DFT results

AlGaN2(100) [wurtzite (11-20)] on top of MgSc2S4(100)
functional: r²SCAN+rVV10 with HSE06 band edges
valence band offset ΔEv (positive if lower in MgSc2S4): 0.412 eV
conduction band offset ΔEc (positive if lower in MgSc2S4): 2.19 eV

Pnma SrZrO3(010) on Ima2 Sr2In2O5(100)
functional: r²SCAN+rVV10 with HSE06 band edges
valence band offset ΔEv (positive if lower in Sr2In2O5): -0.509 eV
conduction band offset ΔEc (positive if lower in Sr2In2O5): 2.50 eV